Calculations on magnesium metasilicate (MgSiO$_3$) in Imm2, no. 44 (started as Imm2) with HSE06@PBE yield a theoretical minimum direct energy gap of 6.548 eV. In experiments on MgSiO3 (enstatite, Pbca), the band gap is 8.8 eV (300 K, normal-incidence specular reflectance).

With WC, we obtain for MoSn in P63mc a theoretical band gap of 0.0 eV.